Computed values

Within r²SCAN+U, orthorhombic lutetium manganite is found to have a hydrostatic pressure coefficient of the energy gap of -19.7 meV/GPa, a calculated dE_g/d ln V of 3.58 eV, a calculated rate of change of the minimum vertical gap with the natural logarithm of volume of 3.56 eV, a logarithmic derivative of the magnetic moment with respect to volume of 0.16 and a B of 181 GPa.
Within r2SCAN meta-GGA, Hf$_{2}$VAl in P4/mmm, tetragonal is found to have an unscreened Drude plasma frequency ħω_p of 3.23 eV, a minimum Drude plasma frequency over polarization directions of 2.87 eV, a ħω of the lowest plasmon of 16.97 eV, a fraction of incident sunlight absorbed by an opaque specimen of 47 %, a visible light transmittance of a 10 nm film of 18 % and a hyperbolic bandwidth of 0.00 eV.
Within r2SCAN meta-GGA, LaFeGeSi in P2$_{1}$/m, monoclinic (remark: metallic, and in good metals electrons carry most of the heat) is found to have a ratio of bulk to shear moduli (K/G) of 1.57, a longitudinal sound velocity of 5.04 km/s, a v$_{t}$ of 2.96 km/s, an average acoustic velocity of 3.28 km/s, a Debye temperature of 365 K and an amorphous limit of the lattice thermal conductivity of 0.85 W/m·K.
La3AsTe2 in Immm was studied in r²SCAN+rVV10, where its electron occupation of the 5d subshell per lanthanum atom equals 2.1, its electron occupation of the 4f subshell per lanthanum atom equals 0.2, its band center ε_4f − E$_{F}$ of occupied La states equals -2.20 eV, its electron occupation of the 4s subshell per arsenic atom equals 1.5, its band center ε_4s − E$_{F}$ of occupied As states equals -10.66 eV and its electron occupation of the 4p subshell per arsenic atom equals 3.8.
Ce$_{3}$BeCrS$_{7}$ in P6$_{3}$, hexagonal was studied in r2SCAN meta-GGA, where its calculated direct band gap equals 0.30 eV.
Within r2SCAN meta-GGA, Rh$_{4}$PtGa$_{5}$ in P4/mmm, tetragonal is found to have a Rh 4d partial density of states at the Fermi level per eV per Rh atom of 0.44, a Pt 5d partial density of states at the Fermi level per eV per Pt atom of 0.40, a Ga 4s partial density of states at the Fermi level per eV per Ga atom of 0.058 and a Ga 4p partial density of states at the Fermi level per eV per Ga atom of 0.16.
Within HSE06 hybrid DFT, Ag3Sc(PO4)2 in C2/m is found to have a calculated band gap E$_{g}$ of 3.3 eV.
La2NiAuZn in P21/m was studied in r2SCAN meta-GGA, where its shear elastic modulus equals 12.0 GPa, its modulus of elasticity equals 33.9 GPa, its Poisson's ratio ν equals 0.41, its mass density equals 8.65 g/cc, its B equals 64.0 GPa and its universal elastic anisotropy index equals 1.8.
Ba$_{2}$Rh$_{4}$Sn$_{3}$Sb in P$\bar{4}$m2, tetragonal was studied in r2SCAN meta-GGA, where its mean atomic volume equals 23 A^3/atom.
Sc$_{3}$RhGa$_{2}$AlSn$_{2}$ in Amm2, orthorhombic was studied in r2SCAN meta-GGA, where its volume-specific absorption cross-section σ$_{abs}$/V of a small sphere in H₂O (400–700 nm) equals 10 μm²/μm³ and its volume-specific absorption cross-section σ$_{abs}$/V of a small sphere in H₂O (700–1350 nm) equals 3.7 μm²/μm³.
Zr$_{2}$CrCo$_{3}$ in R$\bar{3}$m, rhombohedral was studied in r2SCAN meta-GGA, where its mean net atomic charge of Zr from Bader analysis equals 1.32 e, its mean net atomic charge of Cr from Bader analysis equals -0.02 e and its mean net atomic charge of Co from Bader analysis equals -0.88 e.
C$_{11}$H$_{10}$AgF$_{3}$N$_{6}$O$_{3}$S in P$\bar{1}$, triclinic was studied in r²SCAN+rVV10, where its mean net atomic charge of Ag from Bader analysis equals 0.69 e, its mean net atomic charge of C from Bader analysis equals 0.50 e, its mean net atomic charge of O from Bader analysis equals -1.40 e, its mean net atomic charge of N from Bader analysis equals -0.80 e, its mean net atomic charge of H from Bader analysis equals 0.13 e and its mean net atomic charge of S from Bader analysis equals 3.51 e.
HfTiFe in Imma, orthorhombic was studied in r2SCAN meta-GGA, where its ε″ (interband, 0.5 eV) equals 55, its ε″ (interband, 0.75 eV) equals 56, its ε″ (interband, 1 eV) equals 47, its ε″ (interband, 1.25 eV) equals 35, its ε″ (interband, 1.5 eV) equals 30 and its ε″ (interband, 2 eV) equals 28.
Within r²SCAN+rVV10, C8H6AgN3O2 in P2_1/c is found to have a C–H nearest-neighbor distance of 1.08 Å, a C–O nearest-neighbor distance of 1.24 Å, a distance between nearest nitrogen atoms of 1.31 Å, a C–N nearest-neighbor distance of 1.36 Å and an Ag–N nearest-neighbor distance of 2.13 Å.
Within r2SCAN meta-GGA, Ta2Pt9Zn in P4/mmm is found to have an ω$_{p}$ of 1.98 eV, a square root of the mean-square Fermi velocity of 5.69 ×10⁵ m/s, a ρλ of 81.4 ×10⁻¹⁶ Ω m², a lowest free-carrier plasma energy of 1.93 eV, a ħω_p (max) of 2.08 eV and a ρ$_{0λ}$ along the best axis of 69.6 ×10⁻¹⁶ Ω m².
Within r²SCAN+rVV10, HfNCl in R-3m is found to have a shear elastic modulus of 27.3 GPa, a modulus of elasticity of 71.0 GPa, a Poisson's ratio ν of 0.30, a mass density of 7.46 g/cc, a B of 41.2 GPa and a universal elastic anisotropy index of 4.8.